Calculated properties

formula	system	method	remark	isotropic hyperfine parameter a for In-115 [MHz]	A_min(¹¹⁵In) (hyperfine principal value of smallest magnitude) [MHz]	¹¹⁵In hyperfine coupling tensor principal component (intermediate in magnitude) [MHz]	¹¹⁵In hyperfine interaction along the principal axis of strongest coupling [MHz]
amorphous In-Zn-O with In:Zn = 1:2	In atom (neighbours O at 2.08, 2.10, 2.11 and 2.17 Å; H at 1.95 Å; nearest metal Zn at 2.98 Å; 1.95 Å from the defect) at an O vacancy holding two H (charge +1; as two H on metals; the missing O was bonded to 2 In and 2 Zn; nearest metals Zn at 1.9 Å, In at 2.1 Å, In at 2.3 Å, Zn at 3.0 Å and Zn at 3.4 Å)	r²SCAN	a learned potential made the glass; this method's Ga and In couplings were 30 to 70% too small in two measured radicals; the isotropic part lacks core polarization; this form is never the stable one in HSE06	-36.5	-32.0	-38.6	-39.0
a-InGaZnO4 at a low density of 5.53 g/cm³	In atom (neighbours O at 2.10, 2.11, 2.17 and 2.24 Å; nearest metal Ga at 2.99 Å; 1.77 Å from the defect) with the most spin in its sphere at an O vacancy (charge +1; the missing O was bonded to 3 In and 1 Ga; nearest metals In at 1.8 Å, Ga at 2.0 Å, In at 2.5 Å, In at 2.6 Å and Zn at 3.2 Å)	r²SCAN	not checked against measurements; a learned potential made the glass; this method's Ga and In couplings were 30 to 70% too small in two measured radicals; the isotropic part lacks core polarization; this form is never the stable one in HSE06	1815	1742	1746	1957
amorphous 3:1:1 indium-gallium-zinc oxide	In atom (neighbours O at 2.08, 2.12, 2.22 and 2.33 Å; nearest metal Zn at 3.25 Å; 2.24 Å from the defect) with the most spin in its sphere at an O vacancy (charge +1; the missing O was bonded to 4 In; nearest metals In at 2.2 Å, In at 2.2 Å, In at 2.3 Å, In at 2.3 Å and Ga at 3.8 Å)	LAK on r²SCAN geometries	not checked against measurements; a learned potential made the glass; it may ionize in a larger cell; the isotropic part lacks core polarization; this form is never the stable one in HSE06	3981	3881	3886	4176
amorphous 1:1:2 indium-gallium-zinc oxide	In atom (neighbours O at 2.11, 2.12, 2.17, 2.24 and 2.31 Å; nearest metal In at 3.27 Å; 2.46 Å from the defect) at an O vacancy (charge +1; the missing O was bonded to 2 In and 2 Zn; nearest metals Zn at 1.9 Å, In at 2.0 Å, In at 2.5 Å, Zn at 3.0 Å and Ga at 3.4 Å)	HSE06 on r²SCAN geometries	not checked against measurements; a learned potential made the glass; this method's Ga and In couplings were 30 to 70% too small in two measured radicals; the isotropic part lacks core polarization; this form is never the stable one in HSE06	133	124	125	149
amorphous 1:4:1 indium-gallium-zinc oxide	In atom (neighbours O at 2.05, 2.05, 2.16, 2.19, 2.20 and 2.56 Å; nearest metal Ga at 3.02 Å; 4.53 Å from the defect) at an O vacancy (charge +1; the missing O was bonded to 2 Ga; nearest metals Ga at 1.9 Å, Ga at 2.4 Å, Zn at 2.7 Å, Ga at 2.9 Å and Zn at 3.0 Å)	HSE06 on r²SCAN geometries	not checked against measurements; a learned potential made the glass; this method's Ga and In couplings were 30 to 70% too small in two measured radicals; the isotropic part lacks core polarization; this form is never the stable one in HSE06	98.0	96.0	97.0	100
amorphous 1:3:6 indium-gallium-zinc oxide	In atom (neighbours O at 2.08, 2.15, 2.17, 2.17 and 2.25 Å; nearest metal Zn at 3.04 Å; 5.01 Å from the defect) at an O vacancy (charge +1; the missing O was bonded to 1 In and 2 Zn; nearest metals In at 2.0 Å, Zn at 2.5 Å, Zn at 2.9 Å, Zn at 2.9 Å and Zn at 3.0 Å)	HSE06 on r²SCAN geometries	not checked against measurements; a learned potential made the glass; it may ionize in a larger cell; this method's Ga and In couplings were 30 to 70% too small in two measured radicals; the isotropic part lacks core polarization; this form is never the stable one in HSE06	243	236	236	257
amorphous 4:2:3 indium-gallium-zinc oxide	In atom (neighbours O at 2.09, 2.12, 2.14, 2.21 and 2.42 Å; nearest metal In at 3.07 Å; 4.55 Å from the defect) at an O vacancy (charge +1; the missing O was bonded to 4 In; nearest metals In at 2.2 Å, In at 2.3 Å, In at 2.4 Å, In at 2.5 Å and In at 3.2 Å)	r²SCAN	not checked against measurements; a learned potential made the glass; it may ionize in a larger cell; this method's Ga and In couplings were 30 to 70% too small in two measured radicals; the isotropic part lacks core polarization; this form is never the stable one in HSE06	371	368	369	376
amorphous 2:1:2 indium-gallium-zinc oxide	In atom (neighbours O at 2.08, 2.13, 2.14, 2.14 and 2.16 Å; nearest metal Ga at 3.12 Å; 4.3 Å from the defect) at an O vacancy (charge +1; the missing O was bonded to 1 In and 2 Ga; nearest metals Ga at 1.6 Å, Ga at 2.0 Å, In at 2.5 Å, Zn at 3.4 Å and Zn at 3.5 Å)	HSE06 on r²SCAN geometries	not checked against measurements; a learned potential made the glass; the structure isn't a minimum in HSE06; it may ionize in a larger cell; this method's Ga and In couplings were 30 to 70% too small in two measured radicals; the isotropic part lacks core polarization; this form is never the stable one in HSE06	71.0	69.4	69.8	73.8